First-principles data

formula, symmetry, system, functional, remark, energy of substitution [eV]
ZrSn3S4Se4, C2/m, "I substituting for S (next to 2 Sn and 1 Zr), 1 in 8", DFT (LDA), doubtful: it includes the strain energy of another functional's geometry, -0.37
InZnTi4O2, No. 187, "Sn_Ti center (site 1 of 2), substituted fraction x = 1/16", DFT-r2SCAN, -, 2.22
K2NiF4-type Ca2SiO4, No. 139, "Pt_Ca center, substituted fraction x = 1/10", MACE-MPA-0 (machine-learned potential), -, 8.13
Zn5Mg2O7, No. 12, "Ga_Zn center (site 1 of 3), substituted fraction x = 1/15", DFT-PBEsol, doubtful, 0.51
NaGaGeS4, I-4, "Fe substituting for Ge, 1 in 4", rSCAN, doubtful: it includes the strain energy of another functional's geometry, 1.04
AlGaCu4TiSc, No. 123, "Ni_Cu center, substituted fraction x = 1/16", r2SCAN+rVV10, -, -0.52
Cu2MgSiS2Se2, No. 5, "As_S center, substituted fraction x = 1/8", DFT-HSE06, doubtful: it includes the strain energy of another functional's geometry, 2.16
NaBGeO4, No. 82, "Pb_Na center, substituted fraction x = 1/8", PBEsol+D3, doubtful: it includes the strain energy of another functional's geometry, 4.72
SnPbLa2O6, No. 146, "N_O center (3-fold site), substituted fraction x = 1/24", vdW-DF-C09, doubtful: it includes the strain energy of another functional's geometry, 4.31
ZnHg3Cd2S6, No. 156, "Cl_S center (site 5 of 6), substituted fraction x = 1/24", r2SCAN+D4, -, 0.25
SnSrBaO4, No. 63, "La_Sr center, substituted fraction x = 1/6", PET-OMat-S (machine-learned potential), -, -1.31
Al3Ga2In3As8, No. 8, "Ge_Al center (site 1 of 3), substituted fraction x = 1/9", rev-vdW-DF2, doubtful: it includes the strain energy of another functional's geometry, 1.40
Ni5Fe, No. 38, "Au_Fe center, substituted fraction x = 1/6", DFT-r2SCAN, -, 1.15
MoTa7, No. 10, "Nb_Ta center (site 2 of 4), substituted fraction x = 1/28", PET-OMat-S (machine-learned potential), -, 0.04
GeBiTe3, No. 162, "Se_Te center, substituted fraction x = 1/18", vdW-DF-cx, doubtful: it includes the strain energy of another functional's geometry, -0.31
GeSi7, No. 1, "Sb_Si center (site 6 of 14), substituted fraction x = 1/28", DFT-r2SCAN, -, 1.03
Ir3RhAl4, I4/mmm, "Pb substituting for Al, 1 in 16", rev-vdW-DF2, doubtful: it includes the strain energy of another functional's geometry, 5.05
L12 Pt3Fe, -, "Li_Pt center, substituted fraction x = 1/24", PET-OMat-S (machine-learned potential), not the ground state, -0.56
Ti2NbHfO8, No. 25, "F_O center (site 8 of 8), substituted fraction x = 1/16", DFT-HSE06, -, 0.10
rhombohedral LaAlO3, R-3c, "Ti substituting for La, 1 in 8", DFT-PBEsol, -, 4.42
L12 Pt3Sn, Pm-3m, "Sb substituting for Sn, 1 in 8", DFT-PBEsol, -, 0.99
Sn3Te4, No. 166, "Bi_Sn center (site 2 of 2), substituted fraction x = 1/12", DFT-HSE06, doubtful: it includes the strain energy of another functional's geometry, 0.01
L12 Co3Ta, No. 221, "Bi_Ta center, substituted fraction x = 1/8", r2SCAN+rVV10, -, 3.20
AlGa2BN4, No. 111, "Si_B center, substituted fraction x = 1/4", DFT-HSE06, -, 0.78
Co2CuAs2O8, No. 2, "Sb_As center, substituted fraction x = 1/8", DFT-PBEsol, doubtful: the cell isn't fully relaxed, 0.67
Sr2Ag3ZnAl4, C222, "Cd substituting for Ag (4-fold site), 1 in 9", DFT (LDA), doubtful: it includes the strain energy of another functional's geometry, 0.12
L12 Pt3Ti, No. 221, "Y_Pt center, substituted fraction x = 1/24", DFT (LDA), doubtful: it includes the strain energy of another functional's geometry, 1.19
Zr3O, No. 167, "Sn_Zr center, substituted fraction x = 1/24", DFT-HSE06, doubtful: it includes the strain energy of another functional's geometry, 0.74
Hf4ScN5, No. 12, "O_N center (site 1 of 3), substituted fraction x = 1/15", BEEF-vdW, doubtful: it includes the strain energy of another functional's geometry, -1.04
WPd12, Im-3, "Zn substituting for Pd, 1 in 24", SOGGA, doubtful: it includes the strain energy of another functional's geometry, -0.99
Ta2As3P, No. 12, "Sb_As center (8-fold site), substituted fraction x = 1/18", DFT-HSE06, -, 0.96
Sn2Ge3STe4, No. 8, "Bi_Ge center (6-fold site), substituted fraction x = 1/9", LAK, doubtful: it includes the strain energy of another functional's geometry, 0.42